Simulation summary

Formula	Space group	Theory	Computed band gap [eV]
rhombohedral MgTiSe$_3$	R$\bar{3}$, rhombohedral	N12-SX	1.1